GGA-PBEsol gives the (426̄1) TB in h.c.p. Ru (remark: the same calculation in r2SCAN missed its lab check) a grain boundary energy of 2.154 J/m².
GGA-PBEsol predicts that the asymmetric 61.9° grain boundary (1 -5 5)/(-7 -1 1) (Σ17) in fcc Cu (remark: not checked against measurements) has a grain boundary energy of 0.67 J/m².
GGA-PBEsol gives the Σ27 (115)[1-10] symmetric tilt grain boundary in fcc Al (remark: the same calculation in r2SCAN missed its lab check) a grain boundary energy of 0.462 J/m².
GGA-PBEsol gives the Σ3 [11̄0] (772̄)/(1 1 10) asymmetrical tilt grain boundary in bcc molybdenum (remark: the same calculation in r2SCAN missed its lab check) a grain boundary energy of 1.499 J/m².
r²SCAN gives the Σ3 [11̄0] (774)/(558) asymmetrical tilt grain boundary in bcc tantalum (remark: this method missed its lab check; may depend on the cell's size) a grain boundary energy of 1.320 J/m² and an excess volume per area of 0.15 Å.
RPBE predicts that the C11b-phase MoSi₂ bicrystal boundary of symmetric tilt type, with grain boundary plane (104) and rotation axis [010] (remark: not checked against measurements) has a grain boundary energy of 1.597 J/m².
GGA-PBEsol predicts that the (012) twin plane in monoclinic HfO₂ (remark: not checked against measurements; a lower structure may exist; may depend on the cell's size; the boundary is a wide layer) has a grain boundary energy of 1.559 J/m².
HSE06 predicts that the Σ43 (335)[1-10] symmetric tilt grain boundary in diamond-cubic Si (remark: not checked against measurements; may depend on the cell's size) has a grain boundary energy of 0.375 J/m².